{"compound": "4H-SiC", "system": "oxygen–aluminum defect pair (O_i–Al_Si), 4H polytype, charge 0, spin 1/2, on the quasi-cubic site of Si, about Cs symmetry, nucleus: C with 1 O at 1.37 Å, 2 Si at 1.82 Å and 1 Al at 2.36 Å, with the most spin", "method": "DD-PBE0 on HSE06 geometries", "A_iso(¹³C) [MHz]": 69.5, "dipolar ¹³C hyperfine coupling constant T (A∥ = a_iso + 2T) [MHz]": 65.0, "local spin population from Voronoi analysis [electrons]": 0.640}